Simulation summary

Q: What does r²SCAN give for Li2OsP2 (space group P4/mbm)?
A: The heat of formation is -0.63 eV/atom.

Task: estimate the r²SCAN result for TaVO5 (space group Cmcm).
Answer: heat of formation -2.83 eV/atom

Q: What does r²SCAN give for Cs4K2(O2)3 (space group Amm2)?
A: The heat of formation is -1.12 eV/atom.

Q: What does r2SCAN+rVV10 give for InBr (space group Cmcm)?
A: The heat of formation is -0.67 eV/atom.
Experiment gives it a formation enthalpy of -175.3 kJ/mol, or -0.9084 eV/atom (298.15 K).

Task: estimate the r2SCAN+rVV10 result for Cs2Mo3S3 (space group P-6m2).
Answer: heat of formation -0.89 eV/atom

Q: What does r2SCAN+rVV10 give for YPtP (space group P63/mmc)?
A: The heat of formation is -1.51 eV/atom.

Task: estimate the r²SCAN result for Sm2InGe2 (space group P4/mbm).
Answer: heat of formation -0.85 eV/atom

Task: estimate the r²SCAN result for Be3Pt2Se5 (space group I-4m2).
Answer: heat of formation -0.70 eV/atom

Q: What does r2SCAN+rVV10 give for Gd2SnO2Cl4 (space group P-3m1)?
A: The heat of formation is -2.64 eV/atom.

Task: estimate the r²SCAN result for YC2 (space group C2/m).
Answer: heat of formation -0.37 eV/atom
In experiments on YC2 (tetragonal, I4/mmm), the formation enthalpy is -113 kJ/mol (298 K).

Q: What does r²SCAN give for NaPdCd2 (space group Cmcm)?
A: The heat of formation is -0.26 eV/atom.

Q: What does r2SCAN+rVV10 give for Hg2CrO4 (space group P2/c)?
A: The heat of formation is -1.21 eV/atom.